Relaxed structures from a DFT study of one Ar atom in amorphous Sc2O3

They can include metastable forms, forms that only their symmetry keeps from distorting, and reference structures, such as a clean host or a free molecule. Many lattices were held, and may come from another functional. Learned potentials proposed many of the starting structures, and made any amorphous part.

A cell of the film with one added Ar (1 Ar, 63 O and 42 Sc atoms), relaxed in r2SCAN+rVV10:
106
Lattice="10.9711 0.2395 -0.0408 0.2362 10.6933 0.0107 -0.0471 0.0091 10.8059" pbc="T T T"
Sc 1.933 8.096 0.021
O 3.842 6.71 0.296
O 0.369 2.115 0.367
O 3.856 4.09 0.444
Sc 2.377 2.618 0.51
O 3.973 1.475 0.949
Sc 11 5.94 0.86
O 7.276 7.564 1.034
Sc 5.272 7.947 0.98
Sc 0.384 0.175 1.205
Sc 8.38 2.527 1.217
Sc 5.402 3.141 1.348
Sc 7.94 5.592 1.257
Sc 9.14 8.691 1.308
O 6.622 1.377 1.465
O 2.244 9.509 1.467
O 9.654 4.305 1.605
O 1.515 4.257 1.7
O 1.519 6.897 1.66
O 5.177 9.797 1.744
Sc 3.228 5.593 1.993
O 9.738 6.89 1.994
O 7.11 3.833 2.242
O 10.685 9.628 2.25
O 9.756 1.528 2.259
O 1.643 1.433 2.422
Sc 3.189 0.071 2.455
Sc 0.163 2.953 2.573
O 8.047 9.595 2.701
O 5.196 6.986 2.776
O 4.528 4.037 3.035
Sc 6.125 0.163 3.098
O 7.749 6.125 3.292
Sc 1.291 8.265 3.252
Sc 7.061 7.963 3.455
Sc 9.537 10.888 3.741
O 4.354 0.941 3.923
O 2.753 6.516 3.898
Sc 6.433 4.772 3.964
O 2.931 9.341 4
Sc 9.577 5.827 4.051
O 0.12 4.16 4.347
O 7.421 0.632 4.533
O 0.163 7.013 4.503
Sc 4.308 7.68 4.526
O 5.824 9.185 4.478
Sc 4.081 2.815 4.664
O 8.283 4.237 4.912
O 10.88 9.98 4.925
O 9.668 1.864 5.147
Sc 1.528 5.454 5.078
O 8.197 8.172 5.195
O 5.815 6.275 5.395
O 5.791 3.403 5.453
Sc 7.643 2.363 5.606
O 3.161 4.303 5.743
Sc 3.517 10.405 5.706
Sc 10.105 8.407 5.93
O 9.598 6.019 6.219
Sc 7.062 9.867 6.158
Sc 9.955 3.888 6.28
O 3.459 1.757 6.375
O 3.605 8.286 6.364
Sc 10.737 0.752 6.452
Sc 7.578 6.73 6.621
Sc 4.988 4.986 6.818
O 5.137 10.296 6.876
O 6.799 1.11 6.976
O 0.517 2.527 7.019
O 1.919 10.555 6.964
O 1.315 5.63 7.067
O 9.156 10.151 7.073
O 8.504 2.931 7.429
Sc 2.42 3.12 7.366
O 0.448 8.1 7.528
Sc 2.384 7.353 7.568
O 6.643 8.272 7.582
Sc 5.017 1.45 7.902
O 6.764 5.335 7.9
O 9.006 7.672 8.053
O 4.132 6.306 8.163
Sc 10.546 6.411 8.204
Sc 4.79 8.849 8.244
O 4.382 3.564 8.273
O 10.318 0.827 8.516
Sc 8.134 1.186 8.49
O 10.137 4.504 8.574
Sc 10.26 9.397 8.84
Sc 2.197 10.685 8.908
Sc 8.054 4.354 9.129
O 2.844 8.605 9.081
O 3.964 0.161 9.173
O 1.969 2.102 9.235
Sc 10.777 2.654 9.184
O 6.352 1.309 9.47
Sc 7.611 7.854 9.541
Ar 1.855 4.895 9.611
Sc 4.714 5.094 9.75
O 8.733 2.578 10.047
O 5.806 8.862 10.03
O 0.235 7.043 10.085
O 8.626 6.038 10.186
O 8.766 9.393 10.214
O 0.771 9.822 10.228
O 6.443 4.502 10.659
Sc 5.303 0.234 10.751

A cell of the film with one added Ar (1 Ar, 63 O and 42 Sc atoms), relaxed in r2SCAN+rVV10:
106
Lattice="10.9711 0.2395 -0.0408 0.2362 10.6933 0.0107 -0.0471 0.0091 10.8059" pbc="T T T"
O 3.972 6.774 0.258
Sc 2.342 2.712 0.428
O 3.748 4.231 0.521
Sc 5.322 8.078 0.913
O 7.273 7.57 1.013
O 3.915 1.612 1.079
Sc 8.363 2.5 1.148
Sc 0.663 10.646 1.131
Sc 8.066 5.568 1.307
Sc 9.179 8.598 1.316
O 6.584 1.423 1.421
Sc 5.354 3.193 1.353
O 2.342 9.377 1.483
O 1.636 6.725 1.68
O 5.19 9.891 1.73
O 9.745 1.325 1.947
O 9.654 4.061 1.895
O 9.703 6.75 1.987
O 1.55 3.756 2.055
Sc 3.535 5.756 2.075
O 7.096 3.851 2.212
Sc 0.338 5.305 2.229
O 10.724 9.459 2.298
Sc 3.163 0.114 2.504
O 1.398 1.108 2.579
O 5.106 7.102 2.744
O 8.059 9.58 2.659
Sc 10.957 2.782 3.001
Sc 6.15 0.225 3.058
O 4.58 4.156 3.056
O 7.643 6.142 3.225
Sc 1.461 8.297 3.195
Sc 7.007 7.992 3.417
Sc 9.59 10.816 3.592
O 4.431 1.033 3.865
Sc 6.397 4.794 3.942
O 2.797 6.622 3.926
O 2.978 9.429 4.086
Sc 9.372 6.051 4.208
O 0.113 4.421 4.257
O 0.216 7.081 4.375
O 7.538 0.651 4.496
O 5.89 9.239 4.532
Sc 4.317 7.779 4.637
O 9.967 1.998 4.66
Sc 4.064 2.845 4.676
O 8.286 4.352 4.991
O 8.333 7.932 5.023
O 10.831 10.083 4.967
Sc 1.574 5.591 5.123
O 5.811 3.431 5.413
O 5.833 6.349 5.365
Sc 7.64 2.388 5.515
O 3.235 4.447 5.671
Sc 10.173 8.444 5.834
Sc 3.382 10.447 5.883
Sc 10.009 3.972 6.207
O 9.748 6.115 6.217
Sc 6.991 9.983 6.195
Sc 10.682 0.9 6.405
O 3.412 1.844 6.361
O 3.507 8.267 6.431
Sc 7.667 6.728 6.64
Sc 5.035 5.032 6.773
O 6.697 1.237 6.9
O 0.567 2.551 6.944
O 5.053 10.291 7.037
O 8.896 2.459 7.078
O 1.388 5.463 7.104
O 8.982 10.145 7.084
O 1.809 10.641 7.065
Sc 2.376 3.442 7.384
O 0.453 8.104 7.382
O 6.719 8.26 7.525
O 6.878 5.199 7.693
Sc 2.296 7.28 7.828
Sc 4.905 1.55 7.91
O 9.077 7.631 8.143
Sc 4.811 8.612 8.146
O 4.401 3.654 8.212
O 9.873 4.469 8.249
Sc 10.639 6.326 8.161
O 4.263 6.41 8.178
Sc 8.135 1.125 8.403
O 10.378 0.744 8.488
Sc 10.232 9.37 8.744
Sc 10.826 2.701 8.988
O 2.979 8.766 9.13
Sc 2.046 10.627 9.074
Sc 7.934 4.386 9.157
O 3.671 0.707 9.33
O 1.775 3.272 9.252
O 6.353 1.261 9.408
O 1.154 6.753 9.452
Sc 7.607 7.906 9.557
Sc 4.568 5.084 9.767
O 8.814 2.622 9.964
O 5.783 8.998 9.955
O 8.413 6.022 10.134
O 8.829 9.33 10.237
O 0.664 9.398 10.247
O 0.921 1.333 10.55
O 6.303 4.375 10.573
Ar 11.004 4.994 10.597
Sc 5.179 0.368 10.717
Sc 2.036 7.895 10.788

A cell of the film with one added Ar (1 Ar, 63 O and 42 Sc atoms), relaxed in r2SCAN+rVV10:
106
Lattice="10.9711 0.2395 -0.0408 0.2362 10.6933 0.0107 -0.0471 0.0091 10.8059" pbc="T T T"
Sc 2.377 2.675 0.228
O 4.082 6.775 0.278
O 3.737 4.242 0.514
Sc 5.41 8.07 0.988
O 3.894 1.581 1.131
Sc 8.302 2.525 1.059
Sc 0.693 10.595 1.119
O 7.371 7.694 1.219
Sc 5.314 3.145 1.323
O 9.613 4.189 1.44
Sc 8.075 5.643 1.383
Sc 9.195 8.686 1.43
O 6.571 1.422 1.486
O 2.38 9.34 1.451
O 1.666 6.655 1.632
O 1.412 3.6 1.763
O 5.211 9.873 1.788
O 9.727 1.392 1.915
Sc 0.293 5.182 1.906
Sc 3.593 5.75 2.049
O 7.063 3.967 2.099
O 9.757 6.828 2.239
O 10.773 9.516 2.388
Sc 3.161 0.08 2.521
O 1.366 1.014 2.655
O 5.192 7.031 2.771
O 8.108 9.656 2.786
Sc 11.007 2.728 2.9
O 4.546 4.122 3.047
Sc 6.161 0.226 3.12
Sc 1.515 8.225 3.144
O 7.682 6.126 3.3
Sc 7.094 7.995 3.495
Sc 9.377 0.219 3.637
Sc 6.364 4.82 3.908
O 2.854 6.608 3.872
O 4.387 0.948 3.961
O 0.154 4.492 3.969
O 2.986 9.374 4.07
Sc 9.468 6.077 4.198
O 0.337 7.171 4.533
O 7.544 0.723 4.561
O 10.1 2.059 4.633
Sc 4.364 7.761 4.625
O 5.927 9.233 4.58
Sc 4.059 2.819 4.677
O 8.338 4.31 4.952
Sc 1.604 5.555 4.989
O 8.404 7.886 5.098
O 10.67 10.144 5.122
O 5.801 3.445 5.357
O 5.848 6.34 5.366
Sc 7.591 2.442 5.573
O 3.242 4.422 5.631
Sc 3.472 10.459 5.836
Sc 10.238 8.417 5.884
Sc 9.965 3.952 6.236
O 9.827 6.04 6.237
Sc 6.976 10.019 6.275
Sc 10.797 0.983 6.404
O 3.423 1.859 6.387
O 3.589 8.276 6.407
Sc 5.051 5.016 6.74
Sc 7.734 6.678 6.698
O 6.651 1.323 6.95
O 0.577 2.624 6.962
O 1.446 5.473 6.982
O 1.873 10.647 6.992
O 8.939 2.435 7.089
O 5.065 10.303 7.107
O 8.78 10.085 7.319
Sc 2.368 3.5 7.39
O 6.935 5.005 7.541
O 0.462 8.075 7.513
O 6.725 8.199 7.549
Sc 2.376 7.255 7.75
Sc 4.86 1.564 7.967
Sc 10.81 6.258 8.105
O 4.349 6.406 8.147
Sc 4.835 8.573 8.15
O 4.321 3.671 8.198
O 9.099 7.503 8.231
O 10.466 0.698 8.441
Sc 8.089 1.096 8.43
O 9.843 4.521 8.426
Sc 10.183 9.367 8.781
Sc 10.772 2.725 9.03
Sc 1.99 10.583 9.023
O 2.997 8.775 9.081
Sc 7.816 4.317 9.155
O 1.602 3.439 9.277
O 3.557 0.826 9.39
O 6.315 1.084 9.426
O 1.523 6.496 9.391
Sc 7.557 7.981 9.549
Sc 4.598 5.058 9.759
O 8.763 2.525 9.904
O 5.754 8.987 9.996
O 7.623 6.026 10.15
O 0.669 9.278 10.256
O 8.849 9.331 10.323
O 6.148 3.889 10.375
O 0.915 1.279 10.518
Ar 10.257 6.55 10.553
Sc 2.148 7.823 10.723
Sc 5.116 0.337 10.754

A cell of the film (63 O and 42 Sc atoms), relaxed in r2SCAN+rVV10:
105
Lattice="10.9711 0.2395 -0.0408 0.2362 10.6933 0.0107 -0.0471 0.0091 10.8059" pbc="T T T"
Sc 2.361 2.596 0.297
O 3.88 4.113 0.362
O 4.01 6.751 0.358
O 7.38 7.47 0.601
Sc 0.192 5.378 0.733
Sc 5.44 8.016 1.046
O 3.988 1.627 1.134
Sc 0.629 10.652 1.054
Sc 8.378 2.509 1.202
Sc 8.089 5.614 1.213
O 6.618 1.43 1.402
Sc 5.392 3.191 1.383
O 2.32 9.369 1.449
Sc 9.125 8.572 1.482
O 1.542 4.035 1.622
O 1.554 6.733 1.565
O 5.173 9.905 1.742
O 9.886 6.748 1.818
O 9.836 1.404 1.879
Sc 3.188 5.45 1.885
O 9.743 4.187 2.043
O 1.55 1.309 2.192
O 7.135 3.934 2.194
O 10.742 9.533 2.414
Sc 3.169 0.108 2.459
Sc 0.181 2.677 2.904
O 5.417 7.221 2.889
O 7.952 9.445 2.861
O 4.554 4.146 3.011
Sc 1.472 8.165 3.044
Sc 6.162 0.193 3.099
O 7.9 6.282 3.26
Sc 9.44 0.249 3.635
Sc 9.762 5.663 3.711
O 2.857 6.547 3.736
O 4.344 1.015 3.934
Sc 6.508 4.895 3.894
Sc 7.061 7.97 3.958
O 2.926 9.394 4.038
O 7.645 1.099 4.101
O 0.272 7.024 4.346
O 0.372 4.21 4.424
O 10.523 1.847 4.477
Sc 4.246 7.781 4.542
Sc 4.085 2.901 4.694
O 5.765 9.369 4.729
O 8.421 4.165 4.801
Sc 1.669 5.574 5.059
O 10.292 10.076 5.336
O 5.813 3.57 5.38
O 5.992 6.386 5.384
Sc 7.535 2.437 5.513
O 8.157 8.32 5.617
O 3.275 4.495 5.733
Sc 3.573 10.541 5.747
Sc 10.2 8.152 5.774
Sc 10.072 3.932 6.109
O 9.644 6.103 6.084
Sc 10.9 0.942 6.309
O 3.446 1.887 6.363
O 3.41 7.99 6.375
Sc 6.863 9.794 6.524
O 6.606 1.193 6.839
Sc 5.051 5.08 6.769
Sc 7.725 6.639 6.813
O 9.012 2.25 6.857
O 1.938 10.555 6.896
O 0.667 2.551 7.047
O 1.312 5.456 7.099
O 4.92 10.22 7.22
Sc 2.349 3.581 7.507
O 0.254 7.948 7.55
O 6.501 8.052 7.673
O 6.835 5.065 7.775
Sc 2.196 7.203 7.763
Sc 4.818 1.585 7.945
O 9.802 4.367 8.098
O 8.265 9.947 8.095
O 4.364 3.679 8.246
O 4.137 6.355 8.247
Sc 4.662 8.489 8.229
O 10.424 0.607 8.324
Sc 10.556 6.199 8.338
Sc 8.01 1.202 8.408
O 8.865 7.287 8.493
Sc 10.787 2.676 8.944
Sc 10.179 9.393 8.866
Sc 1.981 10.589 8.941
O 2.823 8.682 9.049
Sc 8.079 4.386 9.233
O 3.5 0.867 9.388
O 6.234 1.406 9.423
O 1.501 3.56 9.388
Sc 7.518 8.468 9.494
Sc 4.751 5.135 9.763
O 0.93 6.475 9.802
O 8.79 2.552 9.932
O 5.609 9.118 10.009
O 0.697 9.373 10.228
O 0.894 1.28 10.37
O 9.341 5.37 10.429
O 8.99 9.455 10.538
O 6.55 4.645 10.625
Sc 5.113 0.42 10.749
Sc 2.061 7.902 10.793

A cell of the film with one added Ar (1 Ar, 63 O and 42 Sc atoms), relaxed in r2SCAN+rVV10:
106
Lattice="11.0257 -0.1217 -0.1892 -0.119 10.6188 0.1694 -0.1896 0.1707 10.7749" pbc="T T T"
Sc 10.08 2.719 0.025
O 9.791 8.73 0.033
O 5.397 1.65 0.1
Sc 3.389 0.864 0.314
Sc 2.713 6.416 0.477
O 7.443 6.779 0.555
O 4.662 7.177 0.57
O 4.089 4.801 0.762
O 1.422 7.976 0.825
Sc 5.766 8.838 0.809
Sc 8.936 -0.047 0.89
O 9.427 4.413 0.941
O 6.624 4.073 1.035
O 8.366 1.85 1.35
O 0.079 0.109 1.503
O 0.562 3.082 1.625
Sc 5.642 5.845 1.842
O 10.308 6.692 1.771
Sc 6.295 1.666 1.91
Sc 2.792 3.488 1.861
O 2.602 1.304 2.121
Sc 0.151 8.69 2.207
Ar 3.314 9.256 2.19
O 2.041 5.461 2.251
O 5.886 10.368 2.319
Sc 8.216 3.726 2.405
Sc 8.337 7.204 2.409
O 8.956 9.166 2.521
Sc 0.046 4.929 2.575
O 6.28 7.791 2.583
O 4.652 2.698 2.741
Sc 0.634 1.455 2.986
O 7.39 5.381 3.388
O 4.587 5.447 3.594
O 9.796 3.774 3.654
O 7.187 2.505 3.818
O 1.292 8.196 3.798
O 9.853 0.919 3.91
Sc 3.428 1.518 4.048
O 1.942 3.064 3.978
Sc 2.564 6.318 4.009
Sc 5.646 9.101 3.993
Sc 5.636 3.781 4.202
O 9.141 7.384 4.257
O 0.701 5.584 4.533
Sc 8.991 9.717 4.465
O 1.728 0.465 4.634
O 3.953 7.853 4.569
O 4.37 10.478 4.86
Sc 9.076 2.46 4.984
O 7.087 10.028 5.149
Sc 0.013 7.378 5.247
Sc 8.141 6.066 5.345
Sc 2.573 9.265 5.345
O 4.725 2.405 5.416
Sc 4.96 6.36 5.58
O 6.659 7.41 5.606
O 10.559 9.272 5.621
Sc 1.18 3.934 5.717
Sc 6.125 0.913 5.826
O 3.11 5.15 5.863
O 5.925 4.617 6.125
O 10.713 2.408 6.188
O 1.721 7.658 6.308
O 8.651 4.42 6.473
Sc 1.117 0.897 6.593
O 7.843 1.883 6.729
O 9.823 6.748 6.677
Sc 4.038 3.516 7.011
O 2.248 2.634 7.086
O 2.38 10.121 7.236
O 4.553 7.217 7.313
Sc 6.324 8.633 7.259
O 0.876 5.067 7.511
Sc 2.478 6.357 7.515
Sc 10.123 8.695 7.45
Sc 7.045 3.705 7.646
O 5.613 10.466 7.581
O 10.694 0.166 7.768
Sc 9.939 5.101 7.893
O 8.217 8.901 7.907
Sc 9.588 1.829 7.987
O 5.41 2.555 8.304
O 3.545 4.756 8.635
Sc 2.503 9.334 9.045
O 8.474 3.648 9.105
O 0.425 8.595 9.124
O -0.156 3.193 9.18
Sc 1.66 3.925 9.186
O 6.151 5.07 9.154
O 6.058 8.169 9.209
Sc 5.805 0.598 9.269
O 9.11 6.433 9.33
Sc 4.829 6.667 9.268
O 2.871 7.342 9.294
Sc 7.961 8.26 9.799
O 1.859 0.282 9.889
O 9.475 1.053 9.927
Sc 4.813 3.713 10.193
O 4.219 10.093 10.233
Sc -0.131 10.41 10.174
O 0.966 5.576 10.292
Sc 7.762 5.173 10.393
Sc 10.758 7.071 10.412
O 2.799 2.919 10.57
O 7.057 10.096 10.635

A cell of the film with one added Ar (1 Ar, 63 O and 42 Sc atoms), relaxed in r2SCAN+rVV10:
106
Lattice="11.0257 -0.1217 -0.1892 -0.119 10.6188 0.1694 -0.1896 0.1707 10.7749" pbc="T T T"
O 5.36 1.633 0.144
Sc 10.185 2.557 0.087
O 3.081 3.043 0.16
O 4.548 5.482 0.221
O 9.572 8.84 0.188
Sc 3.344 0.991 0.386
Sc 2.756 6.458 0.438
O 7.415 6.799 0.482
Sc 8.76 0.059 0.744
O 1.677 8.22 0.739
O 10.735 0.754 0.919
O 9.372 4.222 0.948
Sc 5.595 8.772 0.878
O 6.59 4.152 0.969
O 8.041 1.817 1.327
O 10.281 6.617 1.611
O 4.061 7.603 1.613
O 0.651 3.165 1.806
Sc 5.708 5.871 1.948
Sc 6.156 1.32 1.991
Sc 8.564 7.7 2.04
O 2.507 0.467 2.177
Sc 2.779 3.624 2.197
O 1.996 5.486 2.151
Sc 8.022 3.613 2.337
Sc 2.701 8.964 2.257
O 5.167 10.101 2.338
Sc -0.091 5.006 2.546
O 6.473 7.675 2.559
O 8.158 9.661 2.585
O 4.517 2.378 2.682
Ar -0.053 9.406 2.804
Sc 0.598 1.447 2.932
O 4.287 4.998 3.299
O 6.942 5.075 3.533
O 9.474 4.144 3.705
O 7.066 2.274 3.816
O 9.897 1.128 3.868
O 1.864 8.115 3.857
O 2.002 2.812 3.973
Sc 2.664 6.215 3.954
O 9.166 7.473 3.958
Sc 5.784 8.881 4.015
Sc 3.45 1.196 4.076
Sc 5.525 3.579 4.167
Sc 8.943 9.914 4.412
O 0.739 5.582 4.487
O 4.214 7.633 4.51
O 1.856 0.23 4.83
Sc 9.054 2.658 5.008
Sc 8.253 5.994 4.978
Sc 0.068 7.517 5.04
O 4.466 10.244 4.976
O 7.112 9.911 5.279
O 4.648 2.193 5.425
O 10.492 9.303 5.526
Sc 5.062 6.201 5.62
O 6.764 7.245 5.622
Sc 2.806 9.132 5.647
Sc 6.193 0.873 5.846
Sc 1.232 3.927 5.769
O 3.098 5.111 5.849
O 10.718 2.515 6.141
O 5.781 4.369 6.138
O 8.583 4.524 6.36
O 1.593 7.662 6.42
O 9.882 6.817 6.454
Sc 1.204 0.864 6.658
O 7.876 1.942 6.658
O 2.256 2.583 7.037
Sc 4.066 3.394 7.042
O 4.506 7.173 7.202
Sc 6.381 8.618 7.186
Sc 10.141 8.718 7.377
Sc 2.457 6.328 7.515
O 2.411 10.065 7.454
Sc 7.096 3.717 7.604
O 0.848 5.003 7.584
O 5.672 10.451 7.619
O 10.663 0.209 7.701
Sc 9.894 5.318 7.773
Sc 9.621 1.939 7.947
O 8.232 8.88 7.877
O 5.441 2.537 8.382
O 3.542 4.685 8.607
O 8.741 3.809 8.916
O 6.306 5.015 9.056
Sc 4.872 6.496 9.12
O 5.989 8.098 9.151
O 0.291 8.76 9.225
Sc 5.699 0.561 9.305
O 9.18 6.572 9.328
O 2.969 7.36 9.3
Sc 2.363 9.329 9.303
O 0.12 2.785 9.412
Sc 1.635 4.012 9.364
O 9.073 1.088 9.665
Sc 7.89 8.298 9.749
O 1.772 0.446 9.979
Sc -0.272 10.64 10.134
Sc 4.939 3.755 10.236
O 0.919 5.7 10.279
Sc 7.896 5.21 10.358
O 4.064 10.079 10.383
Sc -0.252 7.412 10.748
O 6.825 10.064 10.681

A cell of the film with one added Ar (1 Ar, 63 O and 42 Sc atoms), relaxed in r2SCAN+rVV10:
106
Lattice="11.0257 -0.1217 -0.1892 -0.119 10.6188 0.1694 -0.1896 0.1707 10.7749" pbc="T T T"
O 9.811 8.76 0.024
Sc 10.304 2.689 0.124
Sc 3.204 0.727 0.271
O 5.134 1.522 0.382
Sc 2.739 6.516 0.598
O 7.52 6.731 0.557
O 4.683 7.103 0.625
O 4.09 4.761 0.786
O 1.532 8.137 0.801
Sc 5.686 8.781 0.76
Sc 9.085 -0.085 0.857
O 9.437 4.333 0.927
O 6.666 4.103 1.095
O 0.333 0.141 1.423
O 0.744 3.137 1.57
O 9.249 1.724 1.714
O 10.414 6.719 1.772
Sc 2.812 3.47 1.905
Sc 5.745 5.827 1.881
O 3.031 1.278 2.188
Sc 0.309 8.79 2.213
O 4.99 9.916 2.195
O 2.108 5.504 2.337
Sc 5.104 1.224 2.408
Sc 8.22 3.484 2.375
Sc 8.456 7.21 2.397
O 9.189 9.221 2.546
Sc 0.093 4.927 2.59
O 6.478 7.844 2.557
Sc 0.363 1.566 3.01
O 4.42 2.992 3.161
O 7.496 5.309 3.405
O 9.884 3.639 3.608
O 4.72 5.621 3.656
O 1.346 8.173 3.787
O 7.189 2.435 3.915
O 1.689 3.073 3.897
Sc 5.594 9.024 3.943
Sc 2.578 6.358 4.074
O 10.028 0.878 4.349
Sc 5.788 3.899 4.284
O 9.108 7.427 4.287
O 4.62 0.222 4.444
O 1.642 0.416 4.396
Sc 3.198 1.801 4.527
O 0.688 5.586 4.544
Sc 9.006 9.674 4.482
O 3.963 7.978 4.591
O 7.109 10.12 4.88
Sc 9.055 2.577 5.097
Sc 0.002 7.351 5.249
Sc 2.495 9.293 5.2
Sc 8.05 6.079 5.347
Sc 4.964 6.419 5.604
O 6.599 7.559 5.583
Sc 6.229 0.951 5.713
O 4.983 2.576 5.651
Sc 1.116 3.919 5.716
O 10.62 9.221 5.674
O 3.165 5.111 5.873
O 6.187 4.882 6.097
Sc 0.669 0.672 6.228
O 1.793 7.578 6.212
O 10.713 2.474 6.319
O 8.715 4.389 6.307
O 2.366 2.403 6.432
O 9.807 6.728 6.653
O 7.844 1.906 6.814
O 2.21 10.12 7.028
Sc 3.923 3.418 7.104
Sc 6.224 8.598 7.341
O 4.548 7.189 7.381
Sc 2.505 6.324 7.504
Sc 10.028 8.618 7.49
O 5.597 10.47 7.503
Sc 7.021 3.718 7.585
O 0.929 5.02 7.566
O 10.517 0.096 7.698
Sc 9.94 5.082 7.846
O 8.124 8.844 7.923
Sc 9.633 1.879 8.033
O 5.277 2.504 8.446
O 3.502 4.706 8.675
Sc 2.455 9.316 8.841
O 8.578 3.855 8.852
O 0.422 8.56 9.068
Sc 5.644 0.549 9.223
O -0.079 3.22 9.231
O 6.138 4.988 9.204
O 9.171 6.493 9.331
Sc 4.795 6.577 9.333
O 2.845 7.294 9.315
O 6 8.141 9.303
Sc 1.633 4.113 9.446
O 1.832 0.32 9.582
Sc 7.929 8.271 9.847
O 9.61 1.062 9.935
O 4.1 10.037 10.101
Sc -0.086 10.393 10.083
Sc 4.776 3.604 10.301
Ar 7.314 2.191 10.372
Sc 7.817 5.18 10.383
O 0.952 5.644 10.508
O 2.728 2.866 10.595
Sc -0.254 7.256 10.634
O 7.049 10.07 10.75

A cell of the film with one added Ar (1 Ar, 63 O and 42 Sc atoms), relaxed in r2SCAN+rVV10:
106
Lattice="11.0257 -0.1217 -0.1892 -0.119 10.6188 0.1694 -0.1896 0.1707 10.7749" pbc="T T T"
Sc 3.208 0.795 0.012
Sc 10.213 2.794 0.03
O 9.803 8.779 -0.027
O 5.237 1.489 0.354
Sc 2.77 6.526 0.524
O 7.539 6.755 0.541
O 4.74 7.054 0.543
Sc 5.6 8.797 0.673
Sc 9.115 -0.029 0.797
O 4.157 4.725 0.85
O 1.554 8.121 0.785
O 6.727 4.047 1.018
O 9.474 4.449 0.968
O 0.282 0.146 1.324
O 0.728 3.196 1.503
O 9.276 1.841 1.603
O 10.452 6.78 1.749
O 2.762 1.287 1.936
Sc 2.794 3.484 1.861
Sc 5.794 5.816 1.854
O 4.572 9.684 2.094
Sc 0.343 8.815 2.191
O 2.126 5.518 2.276
Sc 8.479 7.258 2.349
Sc 4.65 0.999 2.363
Sc 8.253 3.558 2.378
Ar 7.159 0.51 2.462
O 6.496 7.96 2.496
O 9.223 9.26 2.53
Sc 0.103 4.967 2.566
Sc 0.441 1.572 2.881
O 4.347 2.843 3.158
O 7.536 5.417 3.303
O 4.77 5.568 3.632
O 9.883 3.764 3.655
O 1.406 8.205 3.773
O 1.7 3.078 3.886
Sc 5.482 9 3.859
Sc 2.635 6.353 4.003
O 7.298 2.635 4.062
O 9.177 7.454 4.248
O 4.503 0.137 4.348
O 1.604 0.441 4.328
O 9.956 0.889 4.287
Sc 5.692 3.784 4.302
O 0.751 5.645 4.514
Sc 8.96 9.652 4.484
O 3.992 7.922 4.602
Sc 3.135 1.826 4.694
Sc 9.087 2.619 5.101
Sc 2.546 9.352 5.142
O 7.008 9.898 5.121
Sc 0.072 7.4 5.22
Sc 8.201 6.055 5.271
O 4.925 2.407 5.634
Sc 5.009 6.358 5.612
O 10.568 9.25 5.643
Sc 1.141 3.974 5.712
O 6.732 7.319 5.669
Sc 6.274 0.919 5.808
O 3.153 5.204 5.823
Sc 0.55 0.645 6.137
O 5.898 4.64 6.233
O 10.747 2.478 6.288
O 1.764 7.754 6.304
O 2.437 2.596 6.486
O 8.654 4.405 6.45
O 9.882 6.692 6.608
O 7.867 1.886 6.825
O 2.223 10.283 6.91
Sc 4.086 3.572 7.077
Sc 6.298 8.635 7.242
O 4.556 7.278 7.303
O 0.932 5.084 7.529
Sc 2.504 6.401 7.472
Sc 10.048 8.575 7.469
O 5.625 10.499 7.549
O 10.482 0.091 7.662
Sc 7.05 3.705 7.702
Sc 9.964 5.078 7.892
O 8.167 8.834 7.904
Sc 9.623 1.885 8.012
O 5.429 2.562 8.496
O 3.544 4.817 8.622
Sc 2.474 9.371 8.695
O 0.438 8.592 9.047
O 8.549 3.695 9.081
O -0.068 3.272 9.153
O 6.185 5.055 9.193
Sc 4.826 6.618 9.235
O 6.019 8.185 9.237
Sc 5.779 0.616 9.286
Sc 1.676 4.125 9.343
O 9.199 6.472 9.297
O 2.88 7.381 9.265
O 1.792 0.355 9.436
Sc 7.918 8.289 9.821
O 9.522 1.111 9.883
O 4.108 10.107 9.967
Sc -0.115 10.419 10.023
Sc 4.915 3.608 10.366
Sc 7.832 5.188 10.398
O 0.997 5.673 10.414
O 2.83 2.929 10.468
Sc -0.229 7.279 10.615
O 7.035 10.131 10.708
